DFT results

At the ωB97M-V/SMD//B3LYP-D4 level, the aqueous cleavage of the Si-Si bond of SiH(OH)-SiH2 in the ring SiH(OH)(SiH2)4 (a cluster model of amorphous silicon) by HF (3 extra explicit H2O, [etchant] = 1 M, associative pathway) (remark: this method missed its lab check; in ωB97M-V/SMD it lies below a neighboring minimum, so is no barrier from that side) shows a relative Gibbs energy of the third transition state (hydrogen transfer, 25 °C, separated reactants = 0) of 49.2 kJ mol⁻¹.
At the ωB97M-V/C-PCM//B3LYP-D4 level, the breaking of the Si-N bond by F⁻(aq) in silicon nitride modeled as the cluster SiF<sub>3</sub>-NH<sub>2</sub> (3 extra explicit H2O, [etchant] = 1 M, associative pathway) (remark: this method missed its lab check; in ωB97M-V/SMD it lies below a neighboring minimum, so is no barrier from that side) shows a Gibbs energy ΔG of transition state 3 (involving 2 hydrogen transfers) at 25 °C referenced to the reactants at infinite separation of 3.3 kJ mol⁻¹.
According to r²SCAN-D4/SMD//B3LYP-D4, the breaking of the Y-O bond by aqueous F⁻ in yttrium silicate modeled as the cluster Y(OH)<sub>2</sub>(H<sub>2</sub>O)-OSi(OH)<sub>3</sub> (pathway with the entering group first bound to the metal, at 1 M etchant with 3 more explicit waters) (remark: this method missed its lab check; in ωB97M-V/SMD it lies below a neighboring minimum, so is no barrier from that side; the vibrations don't confirm a saddle; includes the metal's uptake of water; the metal may hold too few waters; forms with a further bridge, which can be much lower, were left out) has a free energy at 25 °C of the third activated complex (cleavage of the Y-O bond) with the separated reactants taken as zero of -29.1 kJ mol⁻¹.
At the r²SCAN-D4/SMD//B3LYP-D4 level, the aqueous cleavage of the Si-N bond of Si(NH2)3-NHSiH3 (a cluster model of silicon nitride) by HO2⁻ (keeping its O-O bond) (3 further explicit waters, etchant at 1 mol/L, associative path) (remark: this method missed its lab check; in ωB97M-V/SMD it lies below a neighboring minimum, so is no barrier from that side) shows a Gibbs energy of the third activated complex (breaking of the Si-N bond and transfer of H) minus that of the separated reactants at 25 °C of 36.2 kJ mol⁻¹.
According to ωB97M-V/SMD//B3LYP-D4, water-induced silicon–nitrogen bond rupture in a cluster model of polysilazane or hydrogen-rich nitride, SiH(NH<sub>2</sub>)<sub>2</sub>-NHSiH<sub>3</sub>, in aqueous media (neat H₂O, associative path, 3 added explicit H₂O) (remark: this method missed its lab check; in ωB97M-V/SMD it lies below a neighboring minimum, so is no barrier from that side) has a relative Gibbs energy of the third transition state (hydrogen transfer, 25 °C, separated reactants = 0) of 19.9 kJ mol⁻¹.
At the ωB97M-V/SMD//B3LYP-D4 level, the wet-etch step in which aqueous F⁻ breaks the Si-Ge bond of the SiGe cluster model SiH<sub>3</sub>-GeH<sub>3</sub> (3 extra explicit H2O, [etchant] = 1 M, associative pathway) (remark: this method missed its lab check; no saddle was found, so a constrained structure stands in for it) shows a Gibbs free energy of TS3 (Si-O bond formation) relative to the separated reactants at 25 °C of 61.5 kJ mol⁻¹.
According to r²SCAN-D4/SMD//B3LYP-D4, the Ta–N bond-breaking step in wet etching of surface-oxidized tantalum nitride by aqueous H<sub>2</sub>O<sub>2</sub> (TaO(OH)<sub>2</sub>-NHTaO(OH)<sub>2</sub> cluster, no O–O scission) (pathway with the entering group first bound to the metal, at 1 M etchant with 3 more explicit waters) (remark: this method missed its lab check; no saddle was found, so a constrained structure stands in for it; includes the metal's uptake of water; the metal may hold too few waters; forms with a further bridge, which can be much lower, were left out) has a free energy at 25 °C of the third activated complex (cleavage of the Ta-N bond) with the separated reactants taken as zero of -75.0 kJ mol⁻¹.
At the ωB97M-V/C-PCM//B3LYP-D4 level, the aqueous cleavage of the Si-N bond of SiF3-NHSiH3 (a cluster model of silicon nitride) by HF with H3O⁺ (3 further explicit waters, etchant at 1 mol/L, its parts already together, associative path) (remark: this method missed its lab check; no saddle was found, so a constrained structure stands in for it) shows a free energy at 25 °C of the third activated complex (cleavage of the Si-N bond) with the separated reactants taken as zero of 6.4 kJ mol⁻¹.
According to ωB97M-V/SMD//B3LYP-D4, the aqueous cleavage of the Si-N bond of Si(OH)2-NH in the ring Si(OH)2NH(SiH2NH)2 (a cluster model of silicon nitride) by F⁻ (3 extra explicit H2O, [etchant] = 1 M, associative pathway) (remark: this method missed its lab check; in ωB97M-V/SMD it lies below a neighboring minimum, so is no barrier from that side) has a Gibbs energy of the third activated complex (breaking of the Si-N bond and transfer of H) minus that of the separated reactants at 25 °C of 60.1 kJ mol⁻¹.
At the r²SCAN-D4/SMD//B3LYP-D4 level, the aqueous cleavage of the Si-N bond of Si(OH)3-NH2 (a cluster model of silicon nitride) by F⁻ (1 further explicit water, etchant at 1 mol/L, associative path) (remark: this method missed its lab check; in ωB97M-V/SMD it lies below a neighboring minimum, so is no barrier from that side; with so few waters the separated reactants lie too high, so the etchant seems too reactive) shows a relative Gibbs energy of the third transition state (hydrogen transfer, 25 °C, separated reactants = 0) of -9.6 kJ mol⁻¹.
According to DLPNO-CCSD(T)/CBS//B3LYP-D4 plus ωB97M-V/SMD solvation, the aqueous cleavage of the Si-O bond of Si(OH)3-OH by HF with HCl (associative route in 1 M pre-associated etchant with 3 extra explicit solvent waters) (remark: this method missed its lab check) has a free energy at 25 °C of the third activated complex (cleavage of the Si-O bond) with the separated reactants taken as zero of 10.4 kJ mol⁻¹ and a Gibbs free energy of the product complex relative to the separated reactants at 25 °C of -19.8 kJ mol⁻¹.
According to r²SCAN-D4/SMD//B3LYP-D4, aqueous hydrolysis of the Si–O bond in the Sn silicate model cluster Si(OH)<sub>3</sub>-OSn(OH)<sub>3</sub> with the assistance of H<sub>3</sub>PO<sub>4</sub> (3 extra explicit H2O, [etchant] = 1 M, associative pathway) (remark: this method missed its lab check; in ωB97M-V/SMD it lies below a neighboring minimum, so is no barrier from that side; includes the metal's uptake of water; the metal may hold too few waters; forms with a further bridge, which can be much lower, were left out) has a relative Gibbs energy of the third transition state (hydrogen transfer, 25 °C, separated reactants = 0) of -8.2 kJ mol⁻¹.